Calculated properties

Ni5V2O8 (space group Immm); r²SCAN+U; net magnetization: 0.40 μB/atom
Cs₁₁La₁₃N₂Se₃S₂₀ (space group Pm, no. 6); r²SCANh; formation energy from the elements: -2.14 eV atom⁻¹
Rb₂BeZnP₂ (011) surface (space group Pmma, no. 51); r2SCAN meta-GGA (remark: perhaps lowered by a distortion); specific surface energy: 0.39 J/m^2
K₃AuO₂ (space group P4₁2₁2, no. 92); r2SCAN meta-GGA; net magnetization: 0.00 μB/atom
ZnAl₂GeN₄ (space group I4̄, no. 82); r2SCAN meta-GGA; V/N: 10.8 A^3/atom
pyrochlore Tm₂V₂O₇; r²SCAN+U; bulk modulus: 220 GPa
Ac₂Si₂S₇ (space group P1̄, no. 2); HSE06 hybrid DFT; calculated energy gap: 3.42 eV
Sc₇In₃S₁₂ (space group C2/m, no. 12); r²SCAN+rVV10; V/N: 21.6 A^3/atom
Si₄O₇S₂ (space group C2/c, no. 15); r2SCAN meta-GGA; shear modulus μ: 28 GPa; E: 63 GPa
PtRuCl₆ (space group Fdd2, no. 43); r²SCAN+U; formation energy from the elements: -0.67 eV atom⁻¹
alpha-AgF₂ (space group Pbca, no. 61); r²SCAN+rVV10; highest magnetic moment on any atom: 0.48 μ_B; net magnetization: 0.00 T; energy of the lowest non-ferromagnetic order relative to the ferromagnetic state: -46.2 meV per magnetic atom [experimental value: ordered moment = 0.66 μB (orthorhombic, for Ag, 4.2 K)]
LiLuF4 (space group I41/a); r2SCAN meta-GGA; bulk modulus: 93 GPa [experimental value: bulk modulus = 85 GPa (scheelite, 298 K, Birch-Murnaghan fit, synchrotron powder XRD)]
TlGeCl3 (space group P21/m); r²SCAN+rVV10; V/N: 27.9 A^3/atom
CaZnSi₂O₆ clinopyroxene; r2SCAN meta-GGA; shear modulus μ: 62 GPa; E: 158 GPa
Ba24Co7O36(NO4) (space group P-4m2); r²SCAN+U (remark: the magnetic order is undecided); highest magnetic moment on any atom: 2.95 μ_B; net magnetization: 0.06 T; energy of the lowest non-ferromagnetic order relative to the ferromagnetic state: -2 meV per magnetic atom
PtTiCl₆ (space group Fdd2, no. 43); r²SCAN+U; mass per unit volume: 3.25 g/cm³; energy relative to competing phases: 43 meV/atom